DFT results

## Cr2GaC MAX phase
PBEsol results
ρ_calc: 7.17 g/cm³
signed distance to the hull of all other phases (positive above): -17 meV per atom
DOS at EF: 0.74 per eV per atom
expt.: density 6.81 g/cm³ (theoretical density from lattice parameters)